- 3-fold supercell of the (10-12) grain boundary in ruthenium containing a monovacancy at the compressed site: r2SCAN (relaxing) segregation energy per defect -1.43 eV, grain boundary energy (GBE) 1.45 J m⁻², grain boundary excess volume 0.189 angstrom
- Ru (10-11) grain boundary with interstitial C at site 1 and substitutional S at the loose site: PET-MAD (a learned potential) segregation energy per defect -0.154 eV, grain boundary energy (GBE) 0.0247 J m⁻², grain boundary excess volume 1.66 angstrom
- Σ3(112) W grain boundary co-doped with B at interstitial position 1 and Si on the small-volume W site (2-fold cell): r²SCAN segregation energy per defect -0.856 eV, grain boundary energy (GBE) -0.274 J m⁻², grain boundary excess volume 0.910 angstrom, specific resistance 1.741 fΩ m²
- Σ9(114) grain boundary in Mo with substitutional O at the tight site: r²SCAN segregation energy per defect -2.06 eV, grain boundary energy (GBE) 0.546 J m⁻², grain boundary excess volume 0.610 angstrom, specific resistance 1.054 fΩ m²
- Σ19(331) grain boundary in Cu with S for its tight atom, in a 2-fold cell: PET-MAD (a learned potential) segregation energy per defect -0.497 eV, grain boundary energy (GBE) 0.626 J m⁻², grain boundary excess volume 0.725 angstrom
- 2-fold supercell of the Σ5(310) boundary in Mo with C segregated to interstitial position 2 and to the open substitutional position: r2SCAN (on a learned potential's structure, coarse mesh) segregation energy per defect -0.328 eV
- C-doped Rh Σ5(210) GB (interstitial site 1): r²SCAN segregation energy per defect -0.327 eV, grain boundary energy (GBE) 1.15 J m⁻², grain boundary excess volume 0.545 angstrom
- Co Σ5(310) grain boundary (structure 2) with S at interstitial site 1 and B at interstitial site 2: PET-OMATPES (a learned potential) segregation energy per defect -1.61 eV, grain boundary energy (GBE) -0.874 J m⁻², grain boundary excess volume 1.18 angstrom
- Σ9(221) grain boundary in Cu with O at interstitial site 1 and S at the tight substitutional site: PET-MAD (a learned potential) segregation energy per defect -0.536 eV, grain boundary energy (GBE) -0.0209 J m⁻², grain boundary excess volume 1.28 angstrom
- Σ5(310) boundary in copper with C occupying interstice 1 and S replacing the tightly packed host atom: PET-MAD (a learned potential) segregation energy per defect -0.326 eV, grain boundary energy (GBE) 0.429 J m⁻², grain boundary excess volume 1.08 angstrom
- Mo Σ13(510) GB + S_i (site 1) + O_i (site 2): PET-MAD (a learned potential, grain ang: 20, relaxed ang: 14) segregation energy per defect -2.60 eV, grain boundary energy (GBE) -1.62 J m⁻², grain boundary excess volume 0.688 angstrom
- Ir Σ13(134) grain boundary (structure 2) with a vacancy at the tight site: PET-MAD (a learned potential) segregation energy per defect -1.91 eV, grain boundary energy (GBE) 1.70 J m⁻², grain boundary excess volume 0.333 angstrom
- a (10-14) grain boundary in Ru, second form, with C in hole 2: PET-MAD (a learned potential) segregation energy per defect -1.62 eV, grain boundary energy (GBE) 0.662 J m⁻², grain boundary excess volume 0.330 angstrom
- Σ11(332) GB in Mo with substitutional S at the compressed site (2× supercell): PET-MAD (a learned potential) segregation energy per defect -1.67 eV, grain boundary excess volume 0.338 angstrom
- Σ11(332) tungsten grain boundary with oxygen occupying interstice 3 and hydrogen replacing the host atom at the spacious site: r²SCAN segregation energy per defect -1.57 eV, grain boundary energy (GBE) 0.416 J m⁻², grain boundary excess volume 1.12 angstrom, specific resistance 2.091 fΩ m²
- Σ13(134) grain boundary in Ir with H at interstitial sites 2 and 3, S at the roomy substitutional site and Si at the tight substitutional site: PET-MAD (a learned potential, grain ang: 15, relaxed ang: 11) segregation energy per defect -0.764 eV, grain boundary energy (GBE) 0.4 J m⁻², grain boundary excess volume 1.19 angstrom